Calculated properties

compound; case; functional; remark; result
MoSi2 film grown by thermal ALD from successive MoI4, SiCl4 and H2 exposures, in that order, on Si-terminated tetragonal-phase MoSi2(112); doses: 10 Pa for 2 s then 100 Pa for 10 s then 100 Pa for 10 s, with 5 s purges; a mean-field microkinetic model on optB88-vdW//rev-vdW-DF2 (worse than guessing on published processes); "this model missed its lab check; growth from the precursor alone may be false; no growth of MoSi2, with solid MoI2 favoured; that may be false, as this functional puts deposition too far uphill"; "net GPC (Mo, 200 °C) 0.019 atoms/nm²; net GPC (Si, 200 °C) -0.019 atoms/nm²"
Mo(C6H6)2/N2H4 thermal ALD process for Mo on Mo(110); doses: 10 Pa for 2 s then 100 Pa for 10 s, with 5 s purges; a mean-field microkinetic model on optB88-vdW//rev-vdW-DF2 (worse than guessing on published processes); "this model missed its lab check; the model has no sink for the precursor's carbon, so any that stays limits growth; saturation is unsure, as dense layers rebuild the surface; self-limited growth, with solid C favoured; the precursor alone deposits more if its residues can form a compound"; net GPC (Mo, 400 °C) 0.30 atoms/nm²